Calculations on the MgSnN₂(110) surface in I4̄2d (8.5 Å film) with r2SCAN yield an E_surf of 1.8 J/m2.

With HSE03+SOC, we obtain for the Zn₃S₂Te(101̄0) surface in P6₃mc (3.4 Å film) a computed minimum direct band gap of 1.839 eV.